Computed values

NaIn2AlCl6 (P-3m1) by r2SCAN → r2SCAN gap without the coupling 4.06 eV
MoRh2Zn2 (Cmmm) by r2SCAN → resistivity times mean free path along worst axis 12.6 ×10⁻¹⁶ Ω m²
Cu6Zn2Al (C2/m, #12) by r2SCAN → plasma frequency 8.19 eV, rms Fermi velocity 10.8 ×10⁵ m/s, resistivity times mean free path 8.19 ×10⁻¹⁶ Ω m², lowest plasma frequency 7.60 eV, highest plasma frequency 8.89 eV, resistivity times mean free path along best axis 7.12 ×10⁻¹⁶ Ω m²
L21 Cu2MnIn by r2SCAN → unscreened plasma energy of free electrons 7.17 eV, lowest plasmon 2.27 eV, width of clear window above plasmon 0.00 eV, plasmonic quality −ε1/ε2 at 633 nm 1.2, sunlight absorbed by an opaque piece 35 %, daylight through a 10 nm film 55 %
Ba2In3Sn4 (Cmce, #64) by r2SCAN → electrons per atom (filled shells, Ba 5p) 6.0, band centre from the Fermi level (filled shells, Ba 5p) -13.92 eV, electrons per atom (filled shells, In 5s) 1.2, band centre from the Fermi level (filled shells, In 5s) -5.50 eV, electrons per atom (filled shells, In 5p) 2.1, band centre from the Fermi level (filled shells, In 5p) -3.41 eV
Ta2V2Mo3 (C2/m, #12) by r2SCAN → absorption of a small sphere in water (400 to 700 nm) 11 μm²/μm³, absorption of a small sphere in water (700 to 1350 nm) 4.0 μm²/μm³
Ir5In3 (Cmmm, #65) by r2SCAN → colour CIELAB (L*) 80, colour CIELAB (a*) 1, colour CIELAB (b*) 2, colour CIELAB (C*) 2
K3AgCo2Br8 (P-3m1, #164) by r2SCAN+U+rVV10 → nearest neighbours (Co–Br) 2.35 Å, nearest neighbours (Ag–Br) 2.79 Å, nearest neighbours (K–Br) 3.11 Å
RhZn7 (Fm-3m, #225) by r2SCAN → electrons per atom (filled shells, Rh 4d) 8.8, band centre from the Fermi level (filled shells, Rh 4d) -2.56 eV, electrons per atom (filled shells, Zn 3d) 10, band centre from the Fermi level (filled shells, Zn 3d) -7.90 eV
Cu2C4N2H4SI2 (P-1, #2) by r2SCAN+rVV10 → mean electron mass 3.90 electron masses
Cs2AsS5 (P-1, #2) by r2SCAN+rVV10 shifted to the HSE06 gap → refractive index at 589 nm (at 32° from b) 2.10, refractive index at 589 nm (at 25° from a) 2.16, refractive index at 589 nm (at 19° from c) 2.33
Hf4RhGa3 (Pmm2, #25) by r2SCAN → volume 18.4 Å³ per atom
rock-salt SnP (Fm-3m, #225) by r2SCAN → plasma frequency 8.88 eV, rms Fermi velocity 14.7 ×10⁵ m/s, resistivity times mean free path 9.17 ×10⁻¹⁶ Ω m²
TlNpCl5 (C2/c, #15) by r2SCAN+U → sizes of spin moments (with spin-orbit coupling, Np) 2.71 μB
Sm10Au3As8O10 (I4/m, #87) by r2SCAN → electrons per atom (filled shells, Sm 5d) 1.4, band centre from the Fermi level (filled shells, Sm 5d) -4.73 eV, electrons per atom (filled shells, Au 5d) 9.5, band centre from the Fermi level (filled shells, Au 5d) -5.53 eV, electrons per atom (filled shells, As 4s) 1.7, band centre from the Fermi level (filled shells, As 4s) -11.12 eV
RhAsP (P21/c, #14) by r2SCAN → elastic constant (C44) 93.9 GPa, elastic constant (C55) 83.5 GPa, elastic constant (C66) 110 GPa, elastic constant (C15) 13.5 GPa, elastic constant (C25) -14.5 GPa, elastic constant (C35) -43.6 GPa
IrWSe4 (Cm) by r2SCAN+rVV10 → electron mass within layers 1.5 m_e, electron density of states mass 6.8 m_e, effective density of conduction states at 300 K 4.4e+20 per cm³, distance to the next conduction band of its spin 0.03 eV, hole mass 1.3 m_e, hole mass within layers 0.97 m_e
CsAc(CO3)2 (C2/c, #15) by HSE06 → calculated band gap 6.42 eV
La2Pt6SnB (R-3m, #166) by r2SCAN → states at the Fermi level 0.48 per eV per atom
C14H11ErN2O11 (P-1) by r2SCAN+rVV10 (remark: 4f levels left out) → gap slope with pressure -46.2 meV/GPa, calculated gap slope with log volume 1.10 eV, calculated least direct gap slope with log volume 0.60 eV, hydrostatic bulk modulus 23.7 GPa
Sc5ZrAl6 (Immm, #71) by r2SCAN → elastic constant (C44) 92.7 GPa, elastic constant (C55) 9.9 GPa, elastic constant (C66) 91.4 GPa
V4Rh4Pt5 (I4/m, #87) by r2SCAN → plasma frequency 2.80 eV, rms Fermi velocity 2.41 ×10⁵ m/s, resistivity times mean free path 16.2 ×10⁻¹⁶ Ω m², lowest plasma frequency 2.36 eV, highest plasma frequency 3.51 eV, resistivity times mean free path along best axis 10.5 ×10⁻¹⁶ Ω m²
Yb3B5O12 (Pmna, #53) by r2SCAN → magnetisation 0.19 T
Ba2Zn2In (C2/m, #12) by r2SCAN → permittivity at 633 nm (ε1) 0.19, permittivity at 633 nm (ε2) 16